[r2SCAN+rVV10] substrate-free ZrO2 film 6 cation layers thick, cut parallel to the (001) plane of the antipolar Pbca crystal, 10.1 × 5.3 × 5.1 Å cell setting, +1.5% equibiaxial strain, adsorbate-free (remark: not checked against measurements): in-plane stress along the cell's 5.34 Å edge (of the equally strained bulk crystal, positive if tensile) = 7.30 GPa, in-plane stress perpendicular to the cell's 5.34 Å edge (of the equally strained bulk crystal, positive if tensile) = 6.54 GPa, in-plane shear stress magnitude along the cell's 5.34 Å edge (of the equally strained bulk crystal) = 0.02 GPa, surface stress along the cell's 5.34 Å edge (positive if tensile) = 0.41 N/m, surface stress perpendicular to the cell's 5.34 Å edge (positive if tensile) = -3.13 N/m, magnitude of the shear surface stress along the cell's 5.34 Å edge = 0.01 N/m